Compound	Space group	Case	Theory	Result
Ti$_3$CN$_2$	Immm	(010) slab, t$_{film}$ = 8.5 Å	GGA-PBEsol	mean nearest-neighbour (NN) spacing 2.037 angstrom; height difference between the highest and lowest nuclei in the film 6.466 angstrom; minimum distance between any two atoms 1.960 angstrom
Ni2CuSn	Ama2	(100) surface, 6.5 Å film	GGA-PBE	mean nearest-neighbour (NN) spacing 2.575 angstrom; height difference between the highest and lowest nuclei in the film 4.711 angstrom; minimum distance between any two atoms 2.524 angstrom
Ga2Al2P3As	R3m	(11-20) surface, 3.9 Å film	GGA-PBE	mean nearest-neighbour (NN) spacing 2.323 angstrom; height difference between the highest and lowest nuclei in the film 2.660 angstrom; minimum distance between any two atoms 2.302 angstrom
AuBiAsCl	R3m	freestanding sheet, 3L	PBE+D3(BJ)	mean nearest-neighbour (NN) spacing 2.762 angstrom; thickness excluding van der Waals radii 20.77 angstrom; average spacing between neighboring layers 7.801 angstrom
monoclinic cobalt monogermanide	-	(100) slab, t$_{film}$ = 17.1 Å	GGA-PBEsol	mean nearest-neighbour (NN) spacing 2.356 angstrom; height difference between the highest and lowest nuclei in the film 15.74 angstrom; minimum distance between any two atoms 2.287 angstrom
MgZnAsCl	P3m1	freestanding sheet, 2L	PBE+D3(BJ)	mean nearest-neighbour (NN) spacing 2.465 angstrom; thickness excluding van der Waals radii 10.34 angstrom; average spacing between neighboring layers 6.714 angstrom
RuRh$_2$CoAl$_4$	P4mm	(110) slab, t$_{film}$ = 6.2 Å	GGA-PBEsol	mean nearest-neighbour (NN) spacing 2.499 angstrom; height difference between the highest and lowest nuclei in the film 4.273 angstrom; minimum distance between any two atoms 2.378 angstrom
KYS2	R-3m	(11-20) surface, 4.1 Å film	GGA-PBE	mean nearest-neighbour (NN) spacing 2.739 angstrom; height difference between the highest and lowest nuclei in the film 2.323 angstrom; minimum distance between any two atoms 2.586 angstrom
alpha-germanium(II) telluride	R3m	(11$\bar{2}$0) slab, t$_{film}$ = 10.4 Å	GGA-PBEsol	mean nearest-neighbour (NN) spacing 2.720 angstrom; height difference between the highest and lowest nuclei in the film 8.226 angstrom; minimum distance between any two atoms 2.631 angstrom
tetragonal copper tetraiodomercurate	-	(101) slab, t$_{film}$ = 16.7 Å	GGA-PBE	mean nearest-neighbour (NN) spacing 2.623 angstrom; height difference between the highest and lowest nuclei in the film 15.60 angstrom; minimum distance between any two atoms 2.532 angstrom
Zr3Si2	-	(100) film, about 11 Å thick, with Ga for the outermost Si	GGA-PBE	mean nearest-neighbour (NN) spacing 2.684 angstrom; thickness excluding van der Waals radii 9.305 angstrom; distance from a substituted site to the nearest host atom in the film 2.598 angstrom
Al$_2$SeS	P6$_3$mc	freestanding sheet, layer number N = 1	PBE+D3(BJ)	mean nearest-neighbour (NN) spacing 2.386 angstrom; thickness excluding van der Waals radii 4.826 angstrom; unit cell dimension a 3.640 angstrom
pyrite-type palladium diselenide	-	(010) slab, t$_{film}$ = 6.3 Å	GGA-PBEsol	mean nearest-neighbour (NN) spacing 2.463 angstrom; height difference between the highest and lowest nuclei in the film 4.628 angstrom; minimum distance between any two atoms 2.436 angstrom
InGa$_2$AlP$_4$	Cm	(010) slab, t$_{film}$ = 9.9 Å	GGA-PBE	mean nearest-neighbour (NN) spacing 2.385 angstrom; height difference between the highest and lowest nuclei in the film 8.622 angstrom; minimum distance between any two atoms 2.331 angstrom
antifluorite dilithium oxide	-	(111) slab, t$_{film}$ = 7.9 Å	r²SCAN	mean nearest-neighbour (NN) spacing 1.968 angstrom; height difference between the highest and lowest nuclei in the film 6.518 angstrom; minimum distance between any two atoms 1.964 angstrom
Ni$_2$SSe	P$\bar{6}$m2	(11$\bar{2}$0) slab, t$_{film}$ = 5.3 Å	GGA-PBEsol	mean nearest-neighbour (NN) spacing 2.255 angstrom; height difference between the highest and lowest nuclei in the film 3.672 angstrom; minimum distance between any two atoms 2.215 angstrom